First-principles data

According to PBEsol+D3, TePCl (P3m1) has a shear modulus (Hill average) of 26.37 GPa, a Young's modulus (Hill average) of 65.86 GPa, an elastic constant C11 of 107.9 GPa, an elastic constant C12 of 26.96 GPa and an elastic constant C13 of 24.86 GPa. According to Stillinger-Weber (force field), ordered Cd0.2Hg0.2Zn0.6Se (R3m, No. 160) has a shear modulus (Hill average) of 27.05 GPa, a Young's modulus (Hill average) of 70.72 GPa, an elastic constant C11 of 109.2 GPa, an elastic constant C12 of 45.97 GPa, an elastic constant C13 of 37.60 GPa and an elastic constant C33 of 92.29 GPa. According to r²SCAN, Ga6P2AsSb3 (P3m1, No. 156) has a shear modulus (Hill average) of 40.02 GPa, a Young's modulus (Hill average) of 99.09 GPa, an elastic constant C11 of 119.8 GPa, an elastic constant C12 of 38.32 GPa, an elastic constant C13 of 25.81 GPa and an elastic constant C33 of 148.5 GPa. According to PET-OMat-S (machine-learned potential), Co3Ni5 (P4/mmm) has a shear modulus (Hill average) of 97.68 GPa, a Young's modulus (Hill average) of 250.9 GPa, an elastic constant C11 of 365.6 GPa, an elastic constant C12 of 72.78 GPa, an elastic constant C13 of 148.9 GPa and an elastic constant C33 of 274.9 GPa. At the SevenNet-0 (machine-learned potential) level, FeCuNi5 (Imm2, No. 44) shows a shear modulus (Hill average) of 68.34 GPa, a Young's modulus (Hill average) of 182.8 GPa, a Poisson's ratio (Hill average) of 0.338, a longitudinal speed of sound in a polycrystal of 5.576 km/s, a transverse speed of sound in a polycrystal of 2.759 km/s and an elastic Debye temperature of 415.7 K. At the MACE-MPA-0+D3(BJ) (machine-learned potential) level, Li2Sc2SiS6 (Cc, No. 9) (remark: doubtful: it relaxed to a cell whose proportions differ from the given one's by over 8%) shows a shear modulus (Hill average) of 15.81 GPa, a Young's modulus (Hill average) of 41.56 GPa, a Poisson's ratio (Hill average) of 0.314, a longitudinal speed of sound in a polycrystal of 4.899 km/s, a transverse speed of sound in a polycrystal of 2.549 km/s and an elastic Debye temperature of 312.3 K. At the SevenNet-l3i5 (machine-learned potential) level, Pt5Au (P-62m, No. 189) shows a shear modulus (Hill average) of 48.03 GPa, a Young's modulus (Hill average) of 133.3 GPa, an elastic constant C11 of 265.4 GPa, an elastic constant C12 of 169.9 GPa, an elastic constant C13 of 155.6 GPa and an elastic constant C33 of 295.4 GPa. At the PET-OMat-S+D3(BJ) (machine-learned potential) level, ordered In0.25Ga0.75Te0.5Se0.5 (Cm, No. 8) shows a shear modulus (Hill average) of 14.30 GPa, a Young's modulus (Hill average) of 36.44 GPa and a Poisson's ratio (Hill average) of 0.274.